Calculated properties

complex of Mn_Mo and a nearby H adatom in unsupported monolayer 2H-MoSe2 was studied in rev-vdW-DF2, where its equilibrium charge state at midgap equals 0.00 e.